Calculated properties

- Hf4Ti3N7 (hafnium titanium nitride) in R3m, C_N defect (site 5 of 7), C doping level: 4.76%: DFT-r2SCAN density of states within about 0.4 eV of the Fermi level 0.339 states/eV per atom
- intermetallic MoRh2 in Cmcm: r2SCAN+SOC density of states within about 0.4 eV of the Fermi level 0.757 states/eV per atom